Simulation summary

| Compound | Space group | Case | Method | Remark | Result |
|---|---|---|---|---|---|
| TiMoSi2 | Pmn21 | - | PBE | - | unit-cell parameter a 3.964 Å; lattice parameter b 6.067 Å; cell length c 4.856 Å |
| gallium bismuthide | - | slab model of the (110) surface, about 9 Å thick, with phosphorus in place of the outermost bismuth | PBEsol | doubtful | density of states within about 0.2 eV of the Fermi energy 0.108 states/eV per atom |
| SnPt2Se6 | C2/m | sheet, 1 layer | r²SCAN+rVV10 | - | ionisation energy 5.74 eV |
| CdI2-type magnesium bromide | - | S dopant on a Br site (S_Br), -0.5% biaxial strain in the (0001) plane, 1/18 doping | PBE+D3(BJ) | - | net spin magnetisation per cell 0.999 μ_B; largest local spin magnetic moment μ_spin 0.447 μ_B |
| (11-20) Ga2NP surface | P3m1 | 7.0 Å thick | r²SCAN | - | mean nearest-neighbour (NN) spacing 1.996 Å; film thickness (nucleus to nucleus) 6.327 Å; shortest interatomic distance 1.850 Å |
| InAl4GaN6 | P1 | - | PET-MAD-S 1.6+D3(BJ) (machine-learned potential) | - | polycrystalline P-wave velocity 8.602 km/s; shear sound speed (polycrystalline) 4.914 km/s; elastic Debye temperature θ_D 726.0 K |
| TiTaAlC | P-3m1 | neutral C vacancy (next to 6 Ta), 32-atom cell | PBE | - | density of states within about 0.4 eV of the Fermi energy 0.411 states/eV per atom |
| (11-20) TaNbFe4Al2 surface | R-3m | 10.4 Å thick | optB88-vdW | doubtful | calculated bandgap energy 0.00 eV |
| (010) titanium monosilicide surface | Cmmm | 4.1 Å thick | PBEsol | - | work function Φ 3.70 eV |
| HfSnS4 | - | Cl dopant on a S site (Cl_S) (next to 2 Hf and 1 Sn) in a sheet, doped with 12.5% chlorine | WC | - | density of states within about 0.4 eV of the Fermi energy 0.159 states/eV per atom |
| In3Ga3Te5Se | Pm | - | SevenNet-l3i5 (machine-learned potential) | - | E_f -0.27 eV per atom |
| (11-20) CaAl2PbSi surface | P3m1 | 8.7 Å thick | PBE | - | electron affinity χ 3.50 eV |